Calculated properties

Crystal & Space group & Method & Calculated DD-RSH-CAM minimum direct gap minus fundamental gap [eV] \\
\hline
ordered GeSe$_{0.5}$S$_{0.5}$ & P6$_{3}$mc, no. 186 & DD-RSH-CAM with spin-orbit coupling & 0.44 \\